Simulation summary

Within r2SCAN + SOC + a Boltzmann size-effect model, B20 RhSi in P213 (averaged over orientations, single crystal with fully diffuse surfaces) (remark: not checked against measurements; its bulk resistivity comes from a calculation that missed its lab check; leaves out conduction by topological surface states) is found to have a thin-film resistivity at 295 K and 5 nm thickness of 145 micro-ohm cm, a thin-film resistivity at 295 K and 10 nm thickness of 107 micro-ohm cm, a thin-film resistivity at 295 K and 20 nm thickness of 86.5 micro-ohm cm and a thin-film resistivity at 295 K and 50 nm thickness of 73.1 micro-ohm cm.
The F interstitial (F_i) in cubic In2O3 was studied in r²SCAN, where its Bader charge of the F atom in charge state -1 equals -0.81 e.
SiH4 adsorbed on bare diamond(100), with symmetric dimers (2×1) (coverage 0.99 per nm², intact) was studied in r2SCAN+rVV10 (remark: a lower magnetic state wasn't used; at best metastable, as a reacted form is lower in r2SCAN+rVV10), where its Q_Bader(adsorbate), net equals 0.00 e and its adsorption-induced vacuum level shift equals -0.08 eV.
Within r2SCAN on HSE06 geometries, a B–B defect pair (B_C–B_C) in 4H-SiC (4H polytype, charge -1, spin 1/2, on the quasi-cubic site of C and the quasi-cubic site of C, about Cs symmetry, nucleus: Si with 4 C at 1.88 to 1.89 Å, 4.78 Å from the atom with the most spin, mean of 2 alike) is found to have a spin-up minus spin-down electron count in the atom's Voronoi cell of 0.009 electrons.
Within rev-vdW-DF2, Te on W's site in free-standing monolayer 2H-WTe2 (remark: such values missed their lab check) is found to have a (+1/0) donor level above the valence band of -0.03 eV, a (+1/0) donor level below the conduction band of 1.13 eV, a CTL (+1/0) w.r.t. vacuum of -4.93 eV, a (0/-1) acceptor level above the valence band of 0.77 eV, a (0/-1) acceptor level below the conduction band of 0.32 eV and a CTL (0/-1) w.r.t. vacuum of -4.12 eV.
The band of the torsion of OH bonded to Si (mixed with the motion of the slab's own bonds; rock of CH3 bonded to Si; the lower in wavenumber of 2 such; one mode per cell) at the reacting site after the step O-H* + SiMe2(NMe2)2 → O-SiMe(NMe2)2* + CH4 on OH-terminated amorphous SiO2 (4.1 OH nm⁻²) (1.5 nm² per periodic cell) was studied in r2SCAN+rVV10 (remark: not checked against measurements; one small patch, and a learned potential made the glass; the product may have lower forms; less sure, as it couples to atoms that were held), where its out-of-plane IR intensity per cell equals 7.5 km/mol.
Within rev-vdW-DF2, the sublimation 1/2 Ag2(thd)2(PEt3)2(s) → AgC17H34O2P(g) (P-1 molecular crystal with 2 formula units in the primitive unit cell) (remark: this method missed its lab check on differences between like compounds; this functional's sublimation energies depend on the pseudopotentials) is found to have a static energy of sublimation ΔE_sub, phonons and molecular vibrations excluded of 150.4 kJ/mol and a heat of sublimation at 298 K (approximated as static energy − 2RT) of 145.4 kJ/mol.
An O atom (bonded to 2 Ga and 2 Zn; 3.00 Å from the defect) at an O vacancy (charge 0; the missing O was bonded to 1 In, 2 Ga and 1 Zn; nearest metals Ga at 1.6 Å, Ga at 1.7 Å, Zn at 1.8 Å, In at 2.8 Å and Ga at 3.2 Å) in amorphous InGaZnO_x (In/Ga/Zn molar ratio 1/3/6) was studied in LAK on r2SCAN geometries (remark: such values missed their lab check; a learned potential made the glass), where its C_Q(¹⁷O) equals 2.67 MHz.
cyclo[CH2CH2CH2CHCH]/TaSi2(10-12) adsorption system (Si-terminated surface) was studied in detailed balance with unit sticking on optB88-vdW//rev-vdW-DF2 (remark: the same calculation in rev-vdW-DF2 missed its lab check on binding energies), where its common logarithm of the desorption rate coefficient k_des in s⁻¹ at 200 °C equals 7.7, its common logarithm of the desorption rate coefficient k_des in s⁻¹ at 300 °C equals 9.4 and its common logarithm of the desorption rate coefficient k_des in s⁻¹ at 400 °C equals 10.7.
Within rev-vdW-DF2//r2SCAN+rVV10, aniline adsorbed on chlorinated rutile TiO2(110), with 2.6 terminal Cl and 2.6 bridging Cl per nm² (intact molecule, surface coverage 0.87 nm^-2) (remark: not checked against measurements; depends on the slab's thickness) is found to have an Ead (negative values indicate attraction to the surface) of -1.48 eV.
The reaction MoCl5 → MoCl4* + Cl* at a full inhibitor layer of CF3COOH (bound by CF3COOH → C2O2F3* + ½ H2; 5.6 per nm²), less one molecule per cell, on bare TiN(100) (1.78 nm² cell, gas at 10 Pa) was studied in transition-state theory on rev-vdW-DF2//r2SCAN+rVV10 (remark: not checked against measurements; with estimated vibrations), where its base-10 logarithm of the reverse rate coefficient in s⁻¹ at 400 °C equals 12.2 and its log10(r_fwd / s⁻¹) per site at 400 °C, reverse reaction neglected equals 2.8.
Within ωB97M-V//ωB97X-D3(BJ), the gas-phase dissociative ionization e⁻ + CNMe → NMe + C⁺ + 2 e⁻ (parent molecule: methyl isocyanide) is found to have a thermochemical threshold Eth(0 K) of 20.10 eV.